First-principles data

titanium disilicide [Cmcm], Cl_i, most stable site, Cl next to 4 Si and 3 Ti, host Si displaced off the lattice sites, Cl taken from HCl with release of H2 / r²SCAN+rVV10 on rescaled r²SCAN geometries (remark: not checked against measurements) / energy of solution ΔE_sol (ZPE not included) 6.84 eV / dissolution energy with r2SCAN zero-point correction 6.86 eV
tungsten hemicarbide [P-31m], Rh_C, the lowest of the inequivalent sites / RPBE on r²SCAN geometries (remark: not checked against measurements) / solution energy of Rh relative to bulk Rh and diamond 4.18 eV
zirconium disilicide [Cmcm], Al_Zr / DFT-r2SCAN (remark: not checked against measurements) / defect formation energy of dissolved Al, chemical potentials fixed by bulk Al and bulk Zr 4.08 eV
trimolybdenum silicide [Pm-3n], bound C–vacancy pair, with the vacancy on the Mo site,, C next to 1 Si and 5 Mo, including the vacancy's formation, C taken from diamond, removed Mo referred to the pure element / PBEsol on rescaled r²SCAN geometries (remark: not checked against measurements) / energy of solution ΔE_sol (ZPE not included) 3.50 eV
interstitial Ir atom in densified a-SiO2, charge +1, Fermi level at mid-gap, mean over cells' lowest sites / r²SCAN+rVV10 on r²SCAN geometries (remark: not checked against measurements; the glass is a bond-switching model) / solution energy with bulk iridium as the reference state 5.62 eV / solution energy referenced to the isolated Ir atom -1.95 eV
amorphous TiO2 with one added Ga atom, charge +3, Fermi level at mid-gap, mean over cells' lowest sites / r²SCAN+rVV10 on r²SCAN geometries (remark: not checked against measurements; a learned potential made the glass) / solution energy with bulk gallium as the reference state -3.88 eV / solution energy referenced to the isolated Ga atom -6.91 eV
Ru2Al3 [I4/mmm], S trapped at a vacancy of Al, the lowest of the inequivalent Al sites, S next to 4 Ru and 5 Al, including the vacancy's formation, S taken from H2S with release of H2, removed Al referred to the pure element / DFT-r2SCAN (remark: not checked against measurements) / energy of solution ΔE_sol (ZPE not included) 1.07 eV / ZPE-corrected solution energy 0.99 eV
Al3Ni2 [P-3m1], N_i, most stable site, N next to 4 Al, host Ni displaced off the lattice sites, N taken from NH3 with release of H2 / DFT-r2SCAN (remark: not checked against measurements; the lowest interstitial has a host atom off its site, which may take a high barrier to reach; in the undisturbed crystal it would dissolve less, bind to vacancies more strongly and perhaps move faster) / energy of solution ΔE_sol (ZPE not included) 1.65 eV / ZPE-corrected solution energy 1.22 eV
interstitial Ir in organosilicate glass (SiCOH) with a methyl-to-Si ratio of 1, charge -1, Fermi level at mid-gap, mean over cells' lowest sites / HSE06 on r²SCAN geometries (remark: not checked against measurements; the glass is a bond-switching model) / solution energy referenced to the isolated Ir atom -1.70 eV
amorphous Ge2As3Se5 with one added Co atom, charge -1, Fermi level at mid-gap, mean over cells' lowest sites / DFT-r2SCAN (remark: not checked against measurements; a learned potential made the glass; the guest binds to a flaw of the glass in some cells) / solution energy with bulk cobalt as the reference state 0.31 eV / solution energy referenced to the isolated Co atom -4.31 eV
ruthenium monosilicide [Pm-3m], Pd_Ru, rich limits set by the pure elements or spontaneous vacancies, ignoring other compounds / PBEsol on r²SCAN geometries (remark: not checked against measurements; may not be converged with the cell's size) / Pd impurity formation energy in the Ru-rich limit, referenced to bulk Pd 0.91 eV / Pd impurity formation energy in the Si-rich limit, referenced to bulk Pd -0.01 eV
an extra Sn atom in amorphous LaAlO3, charge +2, Fermi level at mid-gap, mean over cells' lowest sites / DD-PBE0 on r²SCAN geometries (remark: not checked against measurements; a learned potential made the glass) / solution energy referenced to the isolated Sn atom -2.57 eV
AlTa2C [P6_3/mmc], Sn_Al / PBEsol on r²SCAN geometries (remark: not checked against measurements) / defect formation energy of dissolved Sn, chemical potentials fixed by bulk Sn and bulk Al 0.47 eV
zirconium [P6_3/mmc], Zn_Zr / RPBE on r²SCAN geometries (remark: not checked against measurements) / E_sol(Zn) vs. bulk Zn -0.16 eV
IrSi [Pnma], interstitial P, most stable site, P taken from P2 gas / RPBE on rescaled r²SCAN geometries (remark: not checked against measurements; the lowest interstitial has a host atom off its site, which may take a high barrier to reach; in the undisturbed crystal it would dissolve less, bind to vacancies more strongly and perhaps move faster) / energy of solution ΔE_sol (ZPE not included) 1.31 eV / dissolution energy with r2SCAN zero-point correction 1.35 eV
MoN [Pnma], Ir on N's site / optB86b-vdW on r²SCAN geometries (remark: not checked against measurements; the perfect host can distort, which makes this less sure) / heat of solution of iridium (references: bulk Ir, N2) 6.58 eV
NbC [Fm-3m], Au on Nb's site / RPBE on r²SCAN geometries (remark: not checked against measurements; the ideal crystal is unstable in this method) / defect formation energy of dissolved Au, chemical potentials fixed by bulk Au and bulk Nb 6.61 eV
AlSc [Pm-3m], Re_Al, rich limits set by the pure elements or spontaneous vacancies, ignoring other compounds / DFT-r2SCAN (remark: not checked against measurements) / Re impurity formation energy in the Sc-rich limit, referenced to bulk Re -1.23 eV / Re impurity formation energy in the Al-rich limit, referenced to bulk Re -0.25 eV
Ti5Si3 [P63/mcm], F trapped at a vacancy of Ti, the lowest of the inequivalent Ti sites, F next to 5 Ti, including the vacancy's formation, F taken from F2 gas, removed Ti referred to the pure element / PBEsol on rescaled r²SCAN geometries (remark: not checked against measurements; a site further from the vacancy may bind it more) / energy of solution ΔE_sol (ZPE not included) -0.86 eV / dissolution energy with r2SCAN zero-point correction -0.84 eV
cobalt disilicide [Fm-3m], bound O–vacancy pair, with the vacancy on the Si site,, O next to 1 Si and 2 Co, including the vacancy's formation, O taken from H2O with release of H2, removed Si referred to the pure element / DFT-r2SCAN (remark: not checked against measurements) / energy of solution ΔE_sol (ZPE not included) 3.37 eV / ZPE-corrected solution energy 3.15 eV
nickel monosilicide [Pnma], Be_i / DFT-r2SCAN (remark: not checked against measurements) / E_sol(Be) vs. bulk Be 1.04 eV
amorphous GeSe with one added Co atom, charge +1, Fermi level at mid-gap, mean over cells' lowest sites / PBEsol on r²SCAN geometries (remark: not checked against measurements; a learned potential made the glass; charge or spin leaves the guest in some cells) / solution energy with bulk cobalt as the reference state -0.24 eV / solution energy referenced to the isolated Co atom -6.06 eV
titanium trialuminide [I4/mmm], I_i, most stable site, I takes a site of Al and pushes that atom out, I next to 4 Ti and 8 Al, host Al displaced off the lattice sites, I taken from HI with release of H2 / r²SCAN+rVV10 on rescaled r²SCAN geometries (remark: not checked against measurements; the lowest interstitial has a host atom off its site, which may take a high barrier to reach; a lower, broken-up form of the interstitial isn't counted) / energy of solution ΔE_sol (ZPE not included) 4.98 eV / dissolution energy with r2SCAN zero-point correction 5.00 eV
TaSi2 [P6222], O trapped at a vacancy of Si, O next to 1 Si, including the vacancy's formation, O taken from H2O with release of H2, removed Si referred to the pure element / RPBE on rescaled r²SCAN geometries (remark: not checked against measurements) / energy of solution ΔE_sol (ZPE not included) 2.93 eV / dissolution energy with r2SCAN zero-point correction 2.72 eV
amorphous La2Si2O7 with one added Ca atom, charge +2, Fermi level at mid-gap, mean over cells' lowest sites / HSE06 on r²SCAN geometries (remark: not checked against measurements; a learned potential made the glass) / solution energy referenced to the isolated Ca atom -6.04 eV
amorphous Ti38B25N37 with one added Y atom, relaxed from the largest voids, mean over sites / PBEsol on r²SCAN geometries (remark: not checked against measurements; a learned potential made the glass) / solution energy with bulk yttrium as the reference state -1.48 eV
an extra Rh atom in amorphous La2O3, charge +1, Fermi level at mid-gap, mean over cells' lowest sites / DD-PBE0 on r²SCAN geometries (remark: not checked against measurements; a learned potential made the glass; the glass settled further in some cells) / solution energy referenced to the isolated Rh atom -3.88 eV
Ta2N [P-31m], S trapped at a vacancy of N, the lowest of the inequivalent N sites, S next to 6 Ta, including the vacancy's formation, S taken from S2 gas, removed N referred to the pure element / PBEsol on rescaled r²SCAN geometries (remark: not checked against measurements) / energy of solution ΔE_sol (ZPE not included) 2.65 eV / dissolution energy with r2SCAN zero-point correction 2.71 eV
HfC [Fm-3m], interstitial Au / DFT-r2SCAN (remark: not checked against measurements; it pushes an atom of C off its site) / E_sol(Au) vs. bulk Au 7.80 eV
an extra Bi atom in amorphous TaC, relaxed from the largest voids, mean over sites / PBEsol on r²SCAN geometries (remark: not checked against measurements; a learned potential made the glass; the glass settled further at some sites) / solution energy with bulk bismuth as the reference state 1.93 eV
AlTiN2 [I4_1/amd], bound S–vacancy pair, with the vacancy on the Ti site,, S next to 2 N, one Al atom moved from its own site to a site of Ti, including the vacancy's formation, S taken from H2S with release of H2, removed Ti referred to the pure element / RPBE on rescaled r²SCAN geometries (remark: not checked against measurements) / energy of solution ΔE_sol (ZPE not included) 6.91 eV / dissolution energy with r2SCAN zero-point correction 6.86 eV
divanadium nitride [P-31m], Mo_i / DFT-r2SCAN (remark: not checked against measurements) / E_sol(Mo) vs. bulk Mo 6.42 eV